Computed values

amorphous indium gallium zinc oxide with an atomic ratio of In:Ga:Zn = 1:3:2, Ga atom (with a share of the trapped electrons; neighbours O at 1.91, 1.92 and 1.95 Å; nearest metal Zn at 2.37 Å; 2.94 Å from the defect) at interstitial H (charge -1; as a hydroxyl; nearest metals Ga at 2.3 Å, Zn at 2.5 Å, Ga at 2.8 Å, Zn at 2.8 Å and Ga at 2.9 Å)
functional: LAK ΔSCF on r2SCAN geometries
remark: not checked against measurements; a learned potential made the glass; metals trap two of the electrons, and in HSE06 such forms are almost never as stable as charge +1; without the cell's charged background, about 0.2 eV higher per unit of positive charge
core-level Ga 2p binding-energy shift (relative to its element's mean in the defect-free film): -0.87 eV